DFT results

formula; method; mass per unit volume [g/cm^3]; cohesive energy (E_coh) [eV per atom]; total DOS at the Fermi energy [per eV per atom]; experiment
rocksalt thorium monoselenide; DFT (r2SCAN); 9.84; 5.95; 0.718; density 10.18 g/cm³ (NaCl type, X-ray density, X-ray diffraction)